[RPBE-D3//r2SCAN+rVV10] W(NtBu)2(NMe2)2 adsorbed on amorphous SiO2 with 4.1 Si-CH3 per nm², undissociated, 0.34 molecules/nm² (remark: not checked against measurements; one small patch, and a learned potential made the glass): E_slab+ads − E_slab − E_ads,free = -0.94 eV
[r2SCAN+rVV10] non-crystalline Al2O3 with 7.2 surface OH groups per square nanometer, tetrakis(dimethylamido)hafnium adsorbed on a full inhibitor layer of ethanol (bound by EtOH + OH* → C2H5O* + H2O; 5.4 per nm²), less one molecule per cell,, in-plane cell area 1.11 nm² (remark: one patch of a glass that a learned potential made; the slab has a lower form): d_min(H_molecule–Al_surface) = 2.67 angstrom, precursor Hf height relative to the top of the undisturbed layer (highest heavy atom) = 1.7 angstrom, Bader net charge of the adsorbate = 0.03 e
[DFT (r2SCAN)] H_i near the Si3N4/Al0.25Ga0.75N interfaces (polar faces of Al0.25Ga0.75N), 5.8 Å into the Al0.25Ga0.75N from interface 2, the N face, (000-1), of Al0.25Ga0.75N against Si3N4, bonded to 1 N at charge +1, bonded to 3 Al at charge -1, Fermi level at the VBM of Al0.25Ga0.75N, against H2 molecules (remark: one site in one model; not checked against measurements): defect formation energy in charge state +1 = -1.10 eV
[r2SCAN+rVV10//rev-vdW-DF2] SiHCH3* → SiCH3* + H* step on the Si-terminated RhSi(011) slab (MnP prototype, axes b < a < c) (remark: the same calculation in rev-vdW-DF2 missed its lab check): activation energy (E_a) relative to the adsorbed reactant state = 0.35 eV
[HSE06 on r2SCAN geometries] InAs (F-43m), intrinsic stacking fault (ISF) on (111), in-plane biaxial strain of +2% (positive = tensile) (remark: not checked against measurements; the cell has little or no gap): planar fault energy = 32.6 mJ/m²
[PBEsol ΔSCF on r2SCAN geometries] beta-Si3N4, silicon–nitrogen divacancy (Vac_Si–Vac_N), charge -3, on the N site with 3 Si at 1.73 Å, atom: Si with 4 N at 1.61 to 1.79 Å, 2.8 Å from the defect (remark: such values missed their lab check; the frozen core may make Si's shifts 10 to 20% too large): Si 2p core-level shift relative to the perfect crystal = -2.32 eV
[rev-vdW-DF2] MoSi2(s) formation via MoF5(g) + 13/12 Si3H8(g) → MoSi2(s) + 5/4 SiF4(g) + 13/3 H2(g) (remark: this method missed its lab check, putting depositions too far uphill): ΔE_el for the reaction = -7.80 eV, Gibbs free energy of reaction at 200 °C and 1 bar partial pressure of each gas = -9.20 eV, Gibbs free energy of reaction at 300 °C and 1 bar partial pressure of each gas = -9.46 eV, Gibbs free energy of reaction at 400 °C and 1 bar partial pressure of each gas = -9.72 eV
[PBE0-D3(BJ)/SMD//B3LYP-D4 with no outer waters] aqueous conversion of [Cu(CH3O3S)(H2O)5]⁺ (octahedral, doublet, ligand bound by 1 sulfuryl O) to [Cu(CH3O3S)(H2O)3]⁺ (square planar, doublet, ligand bound by 1 sulfuryl O), balanced by liquid water; ligand, in any protonation state: methanesulfonate (remark: not checked against measurements): standard ΔG at 25 °C = 14.9 kJ mol⁻¹
[rev-vdW-DF2] reaction Ni(iPr-dad)2(g) + 3 SiH2I2(g) → NiSi2(s) + 2 CH3CN(g) + SiI2(g) + 5 C2H2(g) + 2 HCN(g) + 8 H2(g) + 4 HI(g), iPr-dad: 1,4-diisopropyl-1,4-diazabutadiene (remark: this method missed its lab check, putting depositions too far uphill): ΔE_el for the reaction = 22.48 eV, Gibbs free energy of reaction at 200 °C and 1 bar partial pressure of each gas = 7.37 eV, Gibbs free energy of reaction at 300 °C and 1 bar partial pressure of each gas = 4.75 eV, Gibbs free energy of reaction at 400 °C and 1 bar partial pressure of each gas = 2.11 eV
[DFT (r2SCAN)] amorphous mixed oxide of indium, gallium and zinc in the atomic proportions 1:1:2, O atom (bonded to 1 In and 3 Zn; 3.58 Å from the defect) at interstitial H (charge -1; as H on metal; nearest metals Zn at 1.7 Å, In at 1.9 Å, Zn at 2.3 Å, Zn at 2.9 Å and Ga at 3.1 Å) (remark: not checked against measurements; a learned potential made the glass; usually not the lowest form at this charge; includes a lasting rearrangement of the glass; without the cell's charged background, about 0.2 eV higher per unit of positive charge; with the core hole its sign may differ): O 1s BE shift (initial state only) vs. mean O BE of the defect-free film = -0.32 eV, ΔE_B(O 1s, initial state) with respect to the same site in the defect-free cell = 0.11 eV
[r2SCAN+rVV10] Ru6 cluster on Rh(111), lowest-energy geometry found, no chemical reaction with the support (remark: this method missed its lab check; the slab's magnetism may be an artefact): energy gain per atom on clustering of isolated adatoms (positive if clustering is favourable) = 0.84 eV, reaction energy for cluster(N) → cluster(N−1) + isolated adatom, all adsorbed = 1.34 eV, E_form per atom (vs. bulk metal) = 1.24 eV, energy released per atom on forming the adsorbed cluster from free gas-phase atoms (positive if exothermic) = 5.43 eV, dissociation energy into adsorbed 4-atom and 2-atom clusters = 1.71 eV, dissociation energy into adsorbed 3-atom and 3-atom clusters = 1.93 eV
[r2SCAN+rVV10] Cu(111) (clean surface), inhibitor layer of ethanethiol (bound by EtSH → C2H5S* + ½ H2), in-plane cell area 1.48 nm² (remark: this method missed its lab check on layers' densities and losses): reaction energy per molecule for raising the grafting density from 4 to 4.7 nm⁻² = -1.37 eV, reaction energy per molecule for raising the grafting density from 4.7 to 5.4 nm⁻² = -1.24 eV, reaction energy per molecule for raising the grafting density from 5.4 to 6.1 nm⁻² = -1.48 eV, reaction energy per molecule for raising the grafting density from 6.1 to 6.7 nm⁻² = 0.50 eV
[hybrid DFT (HSE06)] Si, Co interstitial (Co_i), charge +1, spin 1, about Td symmetry, nucleus: Si with 4 Si at 2.35 to 2.36 Å, 4.73 Å from the atom with the most spin, mean of 4 alike (remark: the isotropic part lacks core polarization): A_iso(²⁹Si) = 0.47 MHz, anisotropic HF interaction constant b for ²⁹Si (defined by A∥ = a + 2b) = -0.15 MHz
[r2SCAN on r2SCAN+rVV10 geometries] F-terminated monoclinic HfO2(001) (7.6 bridging F/nm²), intact adsorbed MoO2Cl2, areal coverage of 0.95 per square nanometer (remark: one of several forms of this termination; the surface is metastable, as it has a lower form; partly dissociated, with a bond stretched by over 18%): vacuum-level shift upon adsorption (vs. the adsorbate-free surface) = 0.28 eV
[LAK on r2SCAN geometries] amorphous mixed oxide of indium, gallium and zinc in the atomic proportions 2:2:1, O atom (bonded to 1 In, 1 Ga and 1 Zn at 1.80 to 2.15 Å), sample 7, generated by quenching, no defect introduced (remark: such values missed their lab check; a learned potential made the glass; the sign means little, as η is near 1): ¹⁷O quadrupolar coupling constant C_Q = 4.45 MHz
[ωB97M-V//ωB97X-D3(BJ)] gas-phase dissociation BBr3(OMe2) → BBr2(OMe2) + Br (remark: not checked against measurements): bond cleavage energy at 0 K = 4.11 eV
[LAK on r2SCAN geometries] amorphous InGaZnO4 quenched at 3 K/ps, In atom (bonded to 6 O at 2.08 to 2.41 Å), sample 7, generated by quenching, no defect introduced (remark: such values missed their lab check, which had only other elements; a learned potential made the glass): quadrupole coupling constant C_Q of ¹¹⁵In = -86 MHz
[r2SCAN-D4//ωB97X-D3(BJ)] gas-phase ion-pair formation e⁻ + PdCp(NH2) → Pd(NH2)⁺ + Cp⁻ + e⁻ (remark: not checked against measurements): thermochemical onset at 0 K = 8.55 eV
[CCSD(T)//ωB97X-D3(BJ)] gaseous PdH2, name: palladium dihydride (remark: not checked against measurements; a species has a lower, rearranged form): ionization energy (adiabatic, cation rearranged) = 6.61 eV, vertical EA = 2.26 eV, EA_ad = 2.29 eV
[hybrid DFT (HSE06)] substitutional Ti–Se vacancy complex, with Ti at the W site, in freestanding monolayer 2H-WSe2 (remark: the spin is unsure; such sites, shapes and spins missed their lab check): total magnetic moment (spin only) in charge state +1 = 1 μB, total magnetic moment (spin only) in charge state 0 = 2 μB
[PBE0-D3(BJ)] gaseous Sr(iPr-fmd)2, iPr-fmd: N,N'-diisopropylformamidinato: μ = 0.01 D, HOMO energy, E_HOMO = -5.48 eV, calculated frontier orbital energy gap = 4.93 eV, E_ZPE = 1128.5 kJ mol⁻¹, standard-state entropy at 298 K = 715 J/(mol K), ω of the strongest IR band (harmonic) = 1615 cm^-1
[B3LYP-D4/C-PCM] second intermediate in the aqueous cleavage of the Si-O bond of Si(CH2Cl)(OH)2-OSiH3 (a cluster model of a low-k film or a silane's monolayer) by HF, 3 further explicit waters, etchant at 1 mol/L, associative path; at this point: adduct: internuclear distance of the scissile Si–O bond to the leaving group = 1.934 angstrom, Si-F bond length (entering group) = 1.702 angstrom, angle subtended at the central atom by the added group and the leaving group = 176 degrees
[ωB97M-V/SMD//B3LYP-D4] first transition state in the aqueous cleavage of the B-O bond of B(OH)2-OPO(OH)2 (a cluster model of borophosphosilicate glass) by HF with H3O⁺, 3 further explicit waters, etchant at 1 mol/L, its parts already together, associative path; at this point: B-F forms: Wiberg bond order between the central B and the leaving O = 0.79, q_IAO(central B) = 0.95 e, leaving-oxygen IAO charge = -0.84 e, forming-bond B–F Wiberg index = 0.26
[r2SCAN+rVV10] free-standing defect-free graphene with one Al adatom, at 4% biaxial tensile strain, transition state for permeation through the layer: distance from the sheet's mid-plane = 1.05 angstrom, q_Bader(Al) = 2.08 e, Hirshfeld spin moment of Al = 0.38 μB, M_tot = 1 μB, shortest aluminum–carbon distance = 1.88 angstrom, distortion energy of the sheet = 10.54 eV
[PBE0-D4//rev-vdW-DF2] solid Si3O3Cl6 (SMILES Cl[Si]1(Cl)O[Si](Cl)(Cl)O[Si](Cl)(Cl)O1), P-1 phase, molecular solid, 2 formula units in each primitive cell (remark: the same calculation in rev-vdW-DF2 missed its lab check on differences between like compounds): static-lattice sublimation energy = 92.3 kJ mol⁻¹, enthalpy of sublimation at 298 K = 87.7 kJ mol⁻¹, D4 London dispersion contribution to the sublimation energy (no vibrations) = 107.9 kJ mol⁻¹
[B2GP-PLYP-D3(BJ)//ωB97X-D3(BJ)] gaseous [CuI]2, name: copper monoiodide dimer (remark: not checked against measurements): adiabatic ionization potential = 8.52 eV, electron affinity (adiabatic, anion rearranged) = 1.33 eV
[B2GP-PLYP-D3(BJ)//ωB97X-D3(BJ)] the gas-phase dissociative electron attachment e⁻ + GaMe2(NHMe) → GaMe(NHMe)⁻ + CH3 (remark: not checked against measurements): thermochemical onset at 0 K = 2.07 eV
[HSE06 on r2SCAN geometries] AlN (P63mc), perfect a-type screw dislocation in the basal plane, Burgers vector 1/3⟨11-20⟩, line along ⟨11-20⟩, core structure: glide set, reconstructed with a double period, dipole array with cores 15 Å apart (remark: this method missed its lab check): energy of the highest occupied state above the bulk valence band maximum, for a bulk band gap of 5.59 eV = 2.04 eV, lowest unoccupied level relative to the bulk VBM (bulk band gap 5.59 eV) = 5.14 eV
[PBEsol ΔSCF on r2SCAN+rVV10 geometries] TiSi2(001) (Strukturbericht C54, clean surface), surface Si atom (bonded to 2 Si and 4 Ti, and to Si of the adsorbate; level with the adsorbate-free surface's top heavy atom) beside intact adsorbed Si2H6, areal coverage of 0.64 per square nanometer (remark: its lab check passed, but had no case like this; the thin slab distorts; the surface is metastable, as it has a lower form; partly dissociated, with a bond stretched by over 18%; at best metastable, as a reacted form is lower): Si 2p3/2 core-level binding energy (CLBE, Fermi-level reference, aligned to one measured peak) = 99.23 eV, Si 2p3/2 relative binding energy (substrate line set to zero) = 0.08 eV
[DFT (LDA)] ZrO2 in the polar orthorhombic Pca2_1 structure with Al replacing 6.25% and Si replacing 3.12% of the cations, charge-balanced by vacancies on 1.56% of the O sites, fully relaxed, one Zr29Al2SiO63 special quasirandom structure (SQS), single-domain, x_1 along the long axis and x_3 along P, with P referenced to fluorite (remark: not checked against measurements; the polar phase is strongly distorted): e33 = -1.68 C/m², e31 = -0.72 C/m², e32 = -1.94 C/m², e15 = -0.25 C/m², e24 = 1.00 C/m²
[collision theory for hard spheres 5 Å across] gas-phase ligand-exchange reaction MoCl4 + Al(CH3)3 → Mo(CH3)Cl3 + Al(CH3)2Cl (remark: not checked against measurements; no saddle was found, and the real rate may be far lower; one step's saddle wasn't found in DFT): upper limit to log₁₀ k at 100 °C (high-pressure limit, k in cm³ molecule⁻¹ s⁻¹) = -9.5, upper limit to log₁₀ k at 200 °C (high-pressure limit, k in cm³ molecule⁻¹ s⁻¹) = -9.5, upper limit to log₁₀ k at 300 °C (high-pressure limit, k in cm³ molecule⁻¹ s⁻¹) = -9.4, upper limit to log₁₀ k at 400 °C (high-pressure limit, k in cm³ molecule⁻¹ s⁻¹) = -9.4
[optB88-vdW//rev-vdW-DF2] elementary step *Al(acac)(CH3) → *Al(CH3) + *acac on IrAl(110) (Al/Ir-terminated), acac: acetylacetonate (remark: this method puts whole depositions too far uphill): reaction energy relative to isolated adsorbed species, without coadsorbate interactions = 0.92 eV